{"compound": "orthorhombic Al₃Rh₃IrCo₂Ti₃", "space_group": "#44", "method": "r²SCAN", "mean nearest-neighbour (NN) distance of cobalt for a coordination number of 12 [Å]": 2.684}
{"compound": "RhCoRu2Ni2", "space_group": "Cm", "method": "r²SCAN", "mean nearest-neighbour (NN) distance of cobalt for a coordination number of 12 [Å]": 2.580, "mean nearest-neighbour (NN) distance of ruthenium for a coordination number of 12 [Å]": 2.598}
{"compound": "orthorhombic Ir₇CoFe₄", "space_group": "#65", "method": "r²SCAN", "remark": "not the ground state", "mean nearest-neighbour (NN) distance of cobalt for a coordination number of 12 [Å]": 2.661}
{"compound": "orthorhombic Ir₃Co₃Nb₂", "space_group": "#69", "method": "r²SCAN", "mean nearest-neighbour (NN) distance of cobalt for a coordination number of 12 [Å]": 2.668}
{"compound": "Nb3Co2RuSi3", "space_group": "Amm2", "method": "r²SCAN", "mean nearest-neighbour (NN) distance of cobalt for a coordination number of 12 [Å]": 2.673}
{"compound": "MnPt4Fe2Co3", "space_group": "P2/m", "method": "GGA-PBEsol", "mean nearest-neighbour (NN) distance of cobalt for a coordination number of 12 [Å]": 2.637, "mean nearest-neighbour (NN) distance of iron for a coordination number of 12 [Å]": 2.633}
{"compound": "monoclinic Ni₃CoRh₈Mo₄", "space_group": "#8", "method": "r²SCAN", "mean nearest-neighbour (NN) distance of cobalt for a coordination number of 12 [Å]": 2.654, "mean nearest-neighbour (NN) distance of nickel for a coordination number of 12 [Å]": 2.655}
{"compound": "orthorhombic Ni₆Pt₂Co₃Fe", "space_group": "#71", "method": "r²SCAN", "mean nearest-neighbour (NN) distance of cobalt for a coordination number of 12 [Å]": 2.543}